Computed values

Formula  Case  Method  Remark  Result
Ru(0001) (clean surface)  reaction [CHO2]* + Hf(NMe2)4 → NMe2* + [CHO2]Hf(NMe2)3* (Hf(NMe2)4 = tetrakis(dimethylamido)hafnium) at a full inhibitor layer of HCOOH (bound by HCOOH → CHO2* + ½ H2; 7.6 per nm²), less one molecule per cell,, 1.57 nm² cell  rev-vdW-DF2//r2SCAN+rVV10  not checked against measurements  reaction energy from the separated reactants to the adsorbed products -0.65 eV
the reaction TiF* + H* → Ti* + HF* on Si-terminated C54-TiSi2(111)  -  optB88-vdW//rev-vdW-DF2  this method puts whole depositions too far uphill  surface reaction energy ΔE, each adsorbate in its own cell 2.25 eV
clean TiN(100)  reaction W(CO)6 → W(CO)5* + CO*, 1.16 nm² cell  r2SCAN+rVV10  not checked against measurements  reaction energy from the separated reactants to the adsorbed products -1.76 eV
amorphous Si3N4 surface with 4.3 NH2 nm⁻² and 4.3 NH nm⁻²  reaction [C2H3O2]* + Ru(chd)(CO)3 → [C2H3O2]Ru(chd)(CO)2* + CO (Ru(chd)(CO)3 = tricarbonyl(1,3-cyclohexadiene)ruthenium) at a full inhibitor layer of acetic acid (bound by AcOH + NH2* → C2H3O2* + NH3; 4.3 per nm²), less one molecule per cell,, 1.16 nm² cell  HSE06-D3(BJ)//r2SCAN+rVV10  not checked against measurements; its edge-sharing tetrahedra may be unusually reactive; one patch of a glass that a learned potential made; the separated products may be too high; the slab has a lower form  reaction energy to the fully separated products, referenced to the separated reactants 0.87 eV
AlCl2* dissociation to AlCl* + Cl* at the (0001) surface of cobalt  -  optB88-vdW//rev-vdW-DF2  this method puts whole depositions too far uphill  surface reaction energy ΔE, each adsorbate in its own cell -0.24 eV
the reaction Mo(CH3C(CH2)(CH3)N)((CH3)3CN)(N(CH3)2)2* → Mo((CH3)3CN)(N(CH3)2)2* + CH3C(CH2)(CH3)N* on Mo(110)  -  rev-vdW-DF2  this method puts whole depositions too far uphill  surface reaction energy ΔE, each adsorbate in its own cell -1.55 eV
a-SiO2 with a surface OH coverage of 4.1 per nm²  reaction [C4H7O2]* + Ru(tmm)(CO)3 → [C4H7O2]Ru(tmm)(CO)2* + CO (Ru(tmm)(CO)3 = tricarbonyl(trimethylenemethane)ruthenium) at a full inhibitor layer of butanoic acid (bound by nPrCOOH + OH* → C4H7O2* + H2O; 3.4 per nm²), less one molecule per cell,, 1.45 nm² cell  optB88-vdW//r2SCAN+rVV10  not checked against measurements; one patch of a glass that a learned potential made; the separated products may be too high; the slab has a lower form  reaction energy to the fully separated products, referenced to the separated reactants 0.74 eV
dissociation of adsorbed MoCl5 into adsorbed MoCl4 and Cl on Mo/N-terminated β-Mo2N(001)  -  RPBE//rev-vdW-DF2  this method puts whole depositions too far uphill  surface reaction energy ΔE, each adsorbate in its own cell -0.75 eV
2×1-reconstructed Si(001) with rebonded SB steps, otherwise H-terminated  reaction SbCl3(g) → SbCl2* + Cl* (dissociative adsorption) at two neighbouring rebonded atoms at a step's foot (bare Si and bare Si), 4.73 nm² cell  r2SCAN+rVV10  not checked against measurements  energy of reaction, from isolated reactants to product -3.08 eV
SiF2N(CH3)2* dissociation to N(CH3)2* + SiF2* over the Ru/Si-terminated CsCl-type RuSi(110) slab  -  rev-vdW-DF2  not checked against measurements  surface reaction energy ΔE, each adsorbate in its own cell 0.87 eV
W(110) (clean surface)  reaction HfI4 → HfI3* + I* at a full inhibitor layer of butanethiol (bound by BuSH → C4H9* + S* + ½ H2; 2.7 per nm²), less one molecule per cell,, 1.48 nm² cell  rev-vdW-DF2//r2SCAN+rVV10  not checked against measurements; the inhibitors move aside, over an unknown barrier  reaction energy from the separated reactants to the adsorbed products -3.30 eV
clean copper (111) surface  reaction RuO4 → RuO3* + O* (dissociative adsorption), 0.88 nm² cell  RPBE//r2SCAN+rVV10  not checked against measurements; a structure isn't fully relaxed  energy of reaction, from isolated reactants to product -0.42 eV
surface reaction TiI2(a) → TiI(a) + I(a) on the Si termination of TiSi(210) (unit cell axes b < c < a)  -  r2SCAN+rVV10//rev-vdW-DF2  this method puts whole depositions too far uphill  surface reaction energy ΔE, each adsorbate in its own cell 0.88 eV
the reaction Ta(NH)Br5* → Ta(NH)Br4* + Br* on N-terminated ε-TaN(10-11)  -  RPBE//rev-vdW-DF2  this method puts whole depositions too far uphill  surface reaction energy ΔE, each adsorbate in its own cell -2.76 eV
surface reaction NO(ads) → N(ads) + O(ads) on Rh(111)  -  RPBE//rev-vdW-DF2  not checked against measurements  surface reaction energy ΔE, each adsorbate in its own cell -0.71 eV
the reaction Ru(CH3CH(CH2)CH3)Cl(CO)3* → Ru(CH3C(CH2)CH3)Cl(CO)3* + H* on Al-terminated RuAl(100)  -  RPBE//rev-vdW-DF2  this method puts whole depositions too far uphill  surface reaction energy ΔE, each adsorbate in its own cell 0.40 eV
reaction C2H4* → 2 CH2* on Al-terminated γ-TiAl(110)  -  rev-vdW-DF2  not checked against measurements  surface reaction energy ΔE, each adsorbate in its own cell -1.06 eV
amorphous Si44O66 cell representing SiOₓ at x = 1.5  reaction Si-O + H2O → Si-OH + H-O of one molecule with one Si-O bond, lowest found in a search over such bonds  PBE0-D3(BJ) on r2SCAN+rVV10 geometries  the same calculation in r2SCAN+rVV10 missed its lab check on reaction energies; the glass is a bond-switching model  reaction energy relative to the gas-phase molecule and the pristine glass (negative = exothermic) -0.34 eV
a-HfO2 with 6.7 F/nm²  ligand transfer F* + Si(CH3)3(NMe2) → NMe2* + SiF(CH3)3, which hands NMe2 to a top Hf atom (originally bonded to 5 F and 1 O), 1.19 nm² cell  rev-vdW-DF2//r2SCAN+rVV10  not checked against measurements; one patch of a glass that a learned potential made; the product has a lower form; the surface is metastable, as it has a lower form  energy of the separated products relative to the separated reactants 0.02 eV; E_des of the gaseous product 0.31 eV
*CCHCH2CHCCH2CH2CHO + *O → *CCHCH2CHCCH2CH2CO + *OH on Ir(111)  -  RPBE//rev-vdW-DF2  not checked against measurements  surface reaction energy ΔE, each adsorbate in its own cell -0.68 eV
SiHF2* → SiHF* + F* on Co/Si-terminated CoSi(100)  -  RPBE//rev-vdW-DF2  not checked against measurements  surface reaction energy ΔE, each adsorbate in its own cell 0.54 eV
F-terminated amorphous Al2O3 (7.2 F nm⁻²)  reaction F* + RuO4 → RuO4F* (bound by one of its O in the place of that F), 1.11 nm² cell  r2SCAN+rVV10  not checked against measurements; one patch of a glass that a learned potential made; the slab has a lower form  reaction energy from the separated reactants to the adsorbed products -0.24 eV